First-principles data

Compound  Symmetry  Case  measured  Functional  Remark  Result
Cu2PbO3  No. 65  -  -  r²SCAN+rVV10  -  density of states within about 0.2 eV of the Fermi level 0.324 states/eV per atom
Al2YLaO6  No. 121  -1.6% uniaxial strain along [100]  -  PBE+rVV10L  -  theoretical smallest direct gap 3.548 eV
W2HfN3  No. 164  at 4 GPa  -  PBE  -  volume 10.6 Å³ per atom
NbTa2N3  No. 44  -1.5% uniaxial strain along [010]  -  PBE  -  theoretical band gap 0.00 eV
ordered Mg0.5Zn0.5HfO3  No. 146  +0.5% biaxial strain in the (11-20) plane  -  PET-OMat-S+D3(BJ) (machine-learned potential)  -  energy relative to the unstrained cell 0.534 meV/atom; mean in-plane stress, positive in tension 1.459 GPa
Bi3SbTe6  -  isolated sheet  -  r2SCAN  -  electron affinity 4.25 eV
ZnMg2O3  No. 71  -2.4% biaxial strain in the (010) plane, other dimensions held  -  PET-OMAD-S (machine-learned potential)  -  energy relative to the unstrained cell 15.06 meV/atom; mean in-plane stress, positive in tension -11.16 GPa
ZnNiPt2  No. 12  -  -  PET-OMat-S (machine-learned potential)  -  shear modulus (Hill average) 68.11 GPa; Young's modulus (Hill average) 182.5 GPa; Poisson's ratio (Hill average) 0.340; longitudinal speed of sound in a polycrystal 4.299 km/s; transverse speed of sound in a polycrystal 2.119 km/s; elastic Debye temperature 293.4 K
NbTiO4  No. 65  +3% uniaxial strain along [001]  -  r2SCAN  -  density of states within about 0.2 eV of the Fermi level 0.661 states/eV per atom
YLaO2F2  No. 160  -  -  r2SCAN  doubtful: it includes the strain energy of another functional's geometry  formation energy -4.16 eV per atom
Sn2NCl  No. 115  -  -  LDA  without LO-TO splitting  highest zone-center phonon frequency 449 cm⁻¹
ordered W0.5Mo0.5Te2  -  isolated sheet, +0.8% biaxial strain in its plane  -  HSE06@PBE  doubtful: the k-points may have missed a band edge, or a crossing of bands  ionization potential 4.96 eV
Zn3PtSiS2  No. 166  -  -  LDA  -  density of states within about 0.2 eV of the Fermi level 0.485 states/eV per atom
cinnabar mercury telluride  -  +1% biaxial strain in the (0001) plane, other dimensions held  unstrained HgTe (F-43m): refractive index = 3.7; unstrained HgTe (zincblende, F-43m): electronic permittivity = 15 (300 K)  PBE  doubtful  mean electronic relative permittivity 13.19; long-wavelength refractive index (mean over directions) 3.632
Ti2PbSrO6  No. 44  -  -  PBE  -  longest distance from Pb to its first shell of neighbours 3.221 Å
ordered Sn0.25Si0.75O2  No. 65  +2.25% shear strain between [010] and [001]  -  LDA  -  theoretical smallest direct gap 3.437 eV